Computed values

1. OH-terminated α-cristobalite SiO$_2$(101) bearing 4.9 single Si–OH groups per square nanometer, N atom (in C6H20HfN3O3Sn; bonded to 2 C and Sn; one of 2 alike) of the adsorbed product of the step Hf-O-H* + Sn(NMe2)4 → Hf-O-Sn(NMe2)3* + HNMe2 (earlier: HfCl4 binds at O-H and loses Cl as HCl, then H2O replaces the grafted group's Cl with OH, releasing HCl (three times)), adsorbed at a surface density of 0.61 × 10¹⁴ per cm²: r²SCAN+rVV10 (remark: the product may have lower forms) nitrogen–carbon bond length 1.45 angstrom, nitrogen–tin bond length 2.00 angstrom, z coordinate relative to the highest non-hydrogen atom of the slab without adsorbate 4.3 angstrom